{"formula": "amorphous phase of Ta₂O₅", "case": "reaction Ta-O + H2S → Ta-SH + H-O of one molecule with one Ta-O bond, at one 1.94 Å bond picked for a low product, with the attacked Ta bonded to 6 O, and the leaving O to 2 Ta at an angle of 133° to the bond, in the product", "xc": "r2SCAN+rVV10", "remark": "a learned potential made the glass; other bonds change too; the attacked bond doesn't fully break", "d(Ta–O) between the attacked and leaving atoms [Å]": 2.22, "Ta···S separation of the attacked centre and the guest molecule's S [Å]": 2.69, "separation of the migrating hydrogen from the molecule-derived sulfur [Å]": 4.36, "r(leaving O···transferred H) [Å]": 0.98}